{"formula": "RbBa2O6At", "sg": "R-3", "xc": "r²SCAN", "hole eff. mass (directional harmonic avg.) [mₑ]": 2.072}
{"formula": "KMg2Cd2As3", "sg": "R-3m", "xc": "mBEEF", "hole eff. mass (directional harmonic avg.) [mₑ]": 0.105}
{"formula": "K2PtSe2", "sg": "Cmc21", "xc": "TM", "remark": "doubtful", "hole eff. mass (directional harmonic avg.) [mₑ]": 2.364}
{"formula": "KAgGeCl₆", "sg": "F4̄3m, no. 216", "xc": "r²SCAN", "remark": "doubtful", "hole eff. mass (directional harmonic avg.) [mₑ]": 1.433}
{"formula": "MgCdZn₄Te₆", "sg": "P3m1, no. 156", "xc": "PBEsol", "hole eff. mass (directional harmonic avg.) [mₑ]": 0.283, "GH [GPa]": 18.42, "Hill-averaged Young's modulus [GPa]": 48.64, "single-crystal elastic constant C11 [GPa]": 70.72, "single-crystal elastic constant C12 [GPa]": 33.85}
{"formula": "AuGaSeS", "sg": "C2, no. 5", "xc": "r²SCAN", "hole eff. mass (directional harmonic avg.) [mₑ]": 0.615, "maximum zone-centre vibrational frequency of the computational cell [cm⁻¹]": 358.3, "ΔH_mix relative to AuGaSe₂ (I4̄2m) and AuGaS₂ (I4̄2m) [meV per atom]": -1.622}
{"formula": "ordered Ga₀.₂₅Al₀.₇₅Sb₀.₇₅As₀.₂₅", "sg": "Pmm2, no. 25", "xc": "PBEsol", "hole eff. mass (directional harmonic avg.) [mₑ]": 0.137, "GH [GPa]": 31.37, "Hill-averaged Young's modulus [GPa]": 79.42, "maximum zone-centre vibrational frequency of the computational cell [cm⁻¹]": 341.4, "ΔH_mix relative to GaAl₃As₄ (Pmm2) and GaAl₃Sb₄ (Pmm2) [meV per atom]": 25.64, "polycrystalline Poisson's ratio ν (Hill average)": 0.266}
{"formula": "BaBi2O6", "sg": "P-31m", "xc": "r²SCAN", "remark": "doubtful", "hole eff. mass (directional harmonic avg.) [mₑ]": 2.406}
{"formula": "SnPt₂S₆", "sg": "C2/m, no. 12", "xc": "LDA", "remark": "doubtful", "hole eff. mass (directional harmonic avg.) [mₑ]": 1.168}
{"formula": "Cs2Rb4OTe2", "sg": "C2/m", "xc": "LDA (VWN)", "remark": "doubtful", "hole eff. mass (directional harmonic avg.) [mₑ]": 3.293}
{"formula": "Rb₂AlH₅", "sg": "P4/mmm, no. 123", "xc": "LDA", "hole eff. mass (directional harmonic avg.) [mₑ]": 0.769, "GH [GPa]": 18.13, "Hill-averaged Young's modulus [GPa]": 43.48, "single-crystal elastic constant C11 [GPa]": 48.41, "single-crystal elastic constant C12 [GPa]": 1.26}
{"formula": "Tl2PdHgI6", "sg": "C2/m", "xc": "r²SCAN", "remark": "doubtful", "hole eff. mass (directional harmonic avg.) [mₑ]": 1.326}
{"formula": "Ga₂Al₂BiSb₃", "sg": "C2, no. 5", "xc": "r²SCAN", "hole eff. mass (directional harmonic avg.) [mₑ]": 0.094, "maximum zone-centre vibrational frequency of the computational cell [cm⁻¹]": 313.6, "ΔH_mix relative to GaAlBi₂ (I4̄2d) and GaAlSb₂ (I4̄2d) [meV per atom]": 3.636}
{"formula": "Pb3Zn3Te4Se2", "sg": "P1", "xc": "LDA", "hole eff. mass (directional harmonic avg.) [mₑ]": 0.325}
{"formula": "GaBiIn₂S₆", "sg": "Cm, no. 8", "xc": "r²SCAN+D3(BJ)", "hole eff. mass (directional harmonic avg.) [mₑ]": 0.863, "maximum zone-centre vibrational frequency of the computational cell [cm⁻¹]": 349.8}
{"formula": "NaScPoTe", "sg": "R3̄m, no. 166", "xc": "PBEsol", "hole eff. mass (directional harmonic avg.) [mₑ]": 0.213}
{"formula": "ordered K₀.₅Na₀.₅TlCl₂", "sg": "P2/m, no. 10", "xc": "PBEsol", "hole eff. mass (directional harmonic avg.) [mₑ]": 1.022, "GH [GPa]": 9.38, "Hill-averaged Young's modulus [GPa]": 24.60, "polycrystalline Poisson's ratio ν (Hill average)": 0.312, "longitudinal wave velocity of the polycrystalline aggregate [km/s]": 2.797}
{"formula": "BaSrPF", "sg": "P4/nmm, no. 129", "xc": "PBEsol", "hole eff. mass (directional harmonic avg.) [mₑ]": 1.188, "single-crystal elastic constant C11 [GPa]": 56.90, "single-crystal elastic constant C12 [GPa]": 4.33, "single-crystal elastic constant C13 [GPa]": 30.76, "single-crystal elastic constant C33 [GPa]": 41.88}
{"formula": "ordered Mg₀.₂₅Hg₀.₅Zn₀.₂₅Te", "sg": "Pmm2, no. 25", "xc": "PBEsol", "hole eff. mass (directional harmonic avg.) [mₑ]": 0.085, "GH [GPa]": 14.98, "Hill-averaged Young's modulus [GPa]": 40.15, "polycrystalline Poisson's ratio ν (Hill average)": 0.340, "longitudinal wave velocity of the polycrystalline aggregate [km/s]": 3.108}
{"formula": "Li₂Ba₂SbBi", "sg": "P6̄m2, no. 187", "xc": "PBEsol", "hole eff. mass (directional harmonic avg.) [mₑ]": 0.147, "GH [GPa]": 24.12, "Hill-averaged Young's modulus [GPa]": 57.67, "single-crystal elastic constant C11 [GPa]": 69.89, "single-crystal elastic constant C12 [GPa]": 13.08}
{"formula": "ScGaO₃", "sg": "Pcca, no. 54", "xc": "PBEsol", "hole eff. mass (directional harmonic avg.) [mₑ]": 0.830, "GH [GPa]": 59.85, "Hill-averaged Young's modulus [GPa]": 154.5, "polycrystalline Poisson's ratio ν (Hill average)": 0.291, "longitudinal wave velocity of the polycrystalline aggregate [km/s]": 6.577}
{"formula": "Rb₂NaInF₆", "sg": "I4/m, no. 87", "xc": "BLYP+D3(BJ)", "remark": "doubtful", "hole eff. mass (directional harmonic avg.) [mₑ]": 3.485}
{"formula": "Fr2AgGaF6", "sg": "Fm-3m", "xc": "r²SCAN", "remark": "doubtful", "hole eff. mass (directional harmonic avg.) [mₑ]": 2.462}
{"formula": "Cd₃PbS₃Te", "sg": "P3m1, no. 156", "xc": "SCAN+rVV10", "hole eff. mass (directional harmonic avg.) [mₑ]": 0.356}